Computed values

Compound; Symmetry; Case; Functional; Surface energy [J/m²]
In2GaP2As; Imm2; (010) surface, 12.3 Å film; DFT (r2SCAN); 0.75